Calculations on Al4BN4P [Cm] with r²SCAN yield a density ρ of 3.176 g/cm3, an avg. NN distance r_NN of 1.825 angstrom, a unit-cell edge length a of 16.91 angstrom, a cell length b of 3.079 angstrom, a lattice constant c of 4.255 angstrom and an angle β between the conventional lattice vectors a and c of 103.9 deg.

With HSE, we obtain for ordered Ba0.25Sr0.75Se0.75Te0.25 [Immm] a density ρ of 4.646 g/cm3, an avg. NN distance r_NN of 3.156 angstrom, a unit-cell edge length a of 6.480 angstrom, a cell length b of 6.546 angstrom, a lattice constant c of 12.89 angstrom and a mean nearest-neighbour (NN) distance of barium for a coordination number of 6 of 3.271 angstrom.

With rVV10, we obtain for Cr3CoTe4Br4 [P1] a density ρ of 5.541 g/cm3, an avg. NN distance r_NN of 2.615 angstrom, a unit-cell edge length a of 7.169 angstrom, a cell length b of 7.385 angstrom, a lattice constant c of 7.528 angstrom and a mean nearest-neighbour (NN) distance of cobalt for a coordination number of 6 of 2.599 angstrom.

Calculations on AgLi2S3SeV [Cm] with r²SCAN yield a density ρ of 2.721 g/cm3, an avg. NN distance r_NN of 2.292 angstrom, a mean nearest-neighbour (NN) distance of silver for a coordination number of 4 of 2.537 angstrom and a mean nearest-neighbour (NN) distance of lithium for a coordination number of 4 of 2.462 angstrom.

Calculations on B2CCo9Sn3 [P-3m1] with r²SCAN yield a density ρ of 9.123 g/cm3, an avg. NN distance r_NN of 2.053 angstrom, a unit-cell edge length a of 5.404 angstrom, a lattice constant c of 6.623 angstrom, a mean nearest-neighbour (NN) distance of boron for a coordination number of 6 of 1.929 angstrom and a mean nearest-neighbour (NN) distance of carbon for a coordination number of 6 of 1.874 angstrom.

Calculations on Ca4Po3Te [Pm-3m] with HSE yield a density ρ of 5.528 g/cm3, an avg. NN distance r_NN of 3.251 angstrom, a unit-cell edge length a of 6.501 angstrom, a mean nearest-neighbour (NN) distance of polonium for a coordination number of 6 of 3.251 angstrom and a mean nearest-neighbour (NN) distance of tellurium for a coordination number of 6 of 3.251 angstrom.

Calculations on ordered FeSbSe0.25S0.75 [P1] with HSE yield a density ρ of 7.438 g/cm3, an avg. NN distance r_NN of 2.313 angstrom, a unit-cell edge length a of 5.960 angstrom, a cell length b of 5.994 angstrom, a lattice constant c of 6.005 angstrom and a mean nearest-neighbour (NN) distance of selenium for a coordination number of 3 of 2.297 angstrom.

Calculations on BaO8Tl2W2 [R-3m] with HSE yield a density ρ of 7.041 g/cm3, an avg. NN distance r_NN of 2.003 angstrom, a unit-cell edge length a of 6.215 angstrom, a lattice constant c of 22.03 angstrom and a mean nearest-neighbour (NN) distance of tungsten for a coordination number of 4 of 1.781 angstrom.

With r²SCAN, we obtain for ordered Hf0.5Zr2.5In4 [Cmmm] a density ρ of 7.766 g/cm3, an avg. NN distance r_NN of 3.028 angstrom, a unit-cell edge length a of 14.37 angstrom, a cell length b of 14.50 angstrom, a lattice constant c of 3.188 angstrom and a mean nearest-neighbour (NN) distance of hafnium for a coordination number of 10 of 3.147 angstrom.

With r²SCAN, we obtain for CoRuV2 [P4/mmm] a density ρ of 8.514 g/cm3, an avg. NN distance r_NN of 2.551 angstrom, a mean nearest-neighbour (NN) distance of ruthenium for a coordination number of 8 of 2.551 angstrom and a mean nearest-neighbour (NN) distance of cobalt for a coordination number of 8 of 2.551 angstrom.

With GGA-PBEsol, we obtain for ordered Mg0.5Cd0.25Zn0.25O [Cmmm] a density ρ of 5.733 g/cm3, an avg. NN distance r_NN of 2.151 angstrom, a unit-cell edge length a of 6.206 angstrom, a cell length b of 8.781 angstrom, a lattice constant c of 3.087 angstrom and a mean nearest-neighbour (NN) distance of cadmium for a coordination number of 6 of 2.271 angstrom.

With GGA-PBEsol, we obtain for Cu2Hf3PdZn3 [P-62m] a density ρ of 11.36 g/cm3, an avg. NN distance r_NN of 2.626 angstrom and a mean nearest-neighbour (NN) distance of hafnium for a coordination number of 13 of 2.883 angstrom.

Calculations on AsCs4MgP [R3m] with HSE yield a density ρ of 3.291 g/cm3, an avg. NN distance r_NN of 3.130 angstrom, a unit-cell edge length a of 6.336 angstrom, a lattice constant c of 28.81 angstrom, an avg. NN distance (As) of 2.463 angstrom and an avg. NN distance (P) of 2.376 angstrom.

Calculations on Co8Ni4PdPt3 [P3m1] with GGA-PBEsol yield a density ρ of 12.26 g/cm3, an avg. NN distance r_NN of 2.454 angstrom, a unit-cell edge length a of 5.170 angstrom, a lattice constant c of 8.180 angstrom, a mean nearest-neighbour (NN) distance of palladium for a coordination number of 12 of 2.620 angstrom and a mean nearest-neighbour (NN) distance of platinum for a coordination number of 12 of 2.616 angstrom.

Calculations on Co2GeHf3Si2 [Cmc21] with r²SCAN yield a density ρ of 10.65 g/cm3, an avg. NN distance r_NN of 2.439 angstrom, a unit-cell edge length a of 3.824 angstrom, a cell length b of 9.962 angstrom, a lattice constant c of 12.81 angstrom and a mean nearest-neighbour (NN) distance of silicon for a coordination number of 9 of 2.630 angstrom.

With r2SCAN+D3(BJ), we obtain for ordered NbMo0.5W0.5Se4 [Pm] a density ρ of 7.186 g/cm3, an avg. NN distance r_NN of 2.559 angstrom, a unit-cell edge length a of 5.860 angstrom, a cell length b of 3.383 angstrom, a lattice constant c of 12.94 angstrom and an angle β between the conventional lattice vectors a and c of 98.65 deg.